Cs2CaCl2I2 in I4/mmm, #139 was studied in OFR2, where its energy of formation equals -2.15 eV/atom.
ordered SrNiRuSi0.5Ge1.5 in C2, #5 was studied in rSCAN, where its density of states within about 0.4 eV of the Fermi level equals 0.397 states/eV per atom.